{"compound": "terbium yttrium ruthenium oxide (Tb3Y2Ru2O12)", "space_group": "C2/m", "method": "DFT-PBEsol", "spin polarisation near the Fermi level [%]": -72.25, "largest spin moment on one atom [μB]": 6.032}
{"compound": "wolframite NbInO4", "system": "substitutional Re impurity at the Nb site (Re_Nb), substituted fraction x = 1/4", "method": "optB88-vdW", "remark": "doubtful: it includes the strain energy of another functional's geometry", "substitution energy [eV]": 5.46}